First-principles data

Zr2Nb2CN (space group P4mm) was studied in DFT (LDA), where its DOS near EF (about ±0.4 eV) equals 0.751 states/eV per atom.
Within DFT (r2SCAN), a neutral Sc vacancy in ScHf2Pt2 (space group P4/mbm) (30-atom cell) is found to have a DOS near EF (about ±0.4 eV) of 0.770 states/eV per atom.